Compound & Symmetry & Functional & Result \\
\hline
Ag2 S1 Se3 Si1 Sr1 & P1, triclinic & r²SCAN+rVV10 & energy above hull (E$_{hull}$) 17 meV per atom; cohesive energy of the solid 3.94 eV per atom; density ρ 5.23 g/cc \\
NaP (sodium monophosphide) & P2$_{1}$2$_{1}$2$_{1}$, orthorhombic & r²SCAN & powder SHG coefficient 14.3 pm/V; maximum second-order NLO coefficient d for co-polarized fundamental and SH waves 19.6 pm/V; Miller coefficient 0.066 pm/V \\